DFT results

[PET-OMat-S (machine-learned potential)] CaGa2 (space group P63/mmc), (0001) plane strained biaxially by +2%: softest optical mode frequency at q = 0 (negative if unstable) = 99.76 cm⁻¹
[GGA-PBE] Cd2CuGeO4 (space group Cm): E_f = -0.85 eV atom⁻¹
[PBEsol0] lonsdaleite Si: computed Eg (direct) = 2.356 eV; vs experimental value: Si (Fd-3m): smallest direct gap 3.5 eV (approximate value)
[GGA-PBE] MgSnO3 (space group R32) (remark: without LO-TO splitting): highest phonon wavenumber at q = 0 (without LO–TO splitting) = 601 cm⁻¹
[SevenNet-0 (machine-learned potential)] IrPdNi2Ge4 (space group Pm): softest optical mode frequency at q = 0 (negative if unstable) = 59.71 cm⁻¹
[TPSS] HfZrO4 (space group P21/m): computed E_gap = 4.39 eV
[GGA-PBE] TiTaGeSi3 (space group C222) (remark: doubtful: it includes the strain energy of another functional's geometry): E_f = -0.44 eV atom⁻¹
[vdW-DF2] HfTi2SiO8 (space group Pm): harmonic average of the effective mass of holes over crystal directions = 1.998 m_0
[GGA-PBE] Na2CaNI (space group P4/mmm): E_f = -0.61 eV atom⁻¹
[PET-OMat-S (machine-learned potential)] TiMoN2 (space group P-3m1): Voigt–Reuss–Hill shear modulus = 182.2 GPa, isotropic Young's modulus in the Voigt–Reuss–Hill (VRH) scheme = 454.2 GPa, elastic constant C11 = 478.8 GPa, elastic constant C12 = 153.4 GPa, elastic constant C13 = 210.0 GPa, elastic constant C33 = 624.2 GPa
[RPBE] IrSeTe (space group Pmn21): density of states within about 0.2 eV of the Fermi energy = 0.829 states/eV per atom
[PET-OMAD-S (machine-learned potential)] LaPd2As2 (space group I4/mmm): mean atomic volume = 19.1 Å^3/atom